First-principles data

[r2SCAN+D3(BJ)] W3Se3S2Te in Cm: CBM effective mass = 0.61 m₀
[DFT (LDA)] MnFe3Al2 in No. 65: net spin moment = 0.25 μ_B/atom
[rev-vdW-DF2] TaNb2MoCo8 in No. 156, external pressure of 5 GPa: density of states N(E) averaged over approximately EF ± 0.4 eV = 1.493 states/eV per atom, spin polarisation in the vicinity of the Fermi level = -0.74 %, largest local spin magnetic moment μ_spin = 0.065 μ_B
[SevenNet-0 (machine-learned potential)] SrCd3Al2 in P6/mmm: volume per atom = 24.2 Å³/atom
[DFT-r2SCAN] Mo2WSi3C6 in No. 156: calculated band gap = 0.00 eV
[MS-PBEl] Nb4Mn4Ru4Al3Ga in P-43m: net spin moment = 0.25 μ_B/atom
[DFT-r2SCAN] ZrVCu2Sn4 in No. 99: density of states N(E) averaged over approximately EF ± 0.2 eV = 0.353 states/eV per atom, isotropic shear modulus μ (Hill approximation) = 44.33 GPa, Hill Young's modulus EH = 116.5 GPa, elastic tensor component C11 = 170.1 GPa, elastic tensor component C12 = 81.00 GPa, elastic tensor component C13 = 72.97 GPa
[DFT-PBEsol] In2AlAsSb2 in F222: volume per atom = 24.0 Å³/atom
[DFT-r2SCAN] Ag3Cu3Pt in Cmcm, +1% biaxial strain in the (100) plane: lattice parameter along the a axis = 3.916 angstrom, b = 26.26 angstrom, c-axis length = 3.994 angstrom, ρ = 11.47 g/cm³, average nearest-neighbor distance = 2.631 angstrom, shortest Cu nearest-neighbour distance = 2.465 angstrom
[OFR2] Zr5In2Sn in No. 139 (remark: doubtful: it includes the strain energy of another functional's geometry): ΔHf = -0.41 eV per atom
[DFT-PBEsol] TaRuCoAl in Pmmm: Hill-averaged Poisson ratio = 0.320, vL (polycrystal) = 5.621 km s⁻¹, polycrystalline transverse sound velocity = 2.889 km s⁻¹, elastic-constant Debye temperature TD = 403.1 K
[DFT-r2SCAN] ScCuOS in No. 166: volume per atom = 13.7 Å³/atom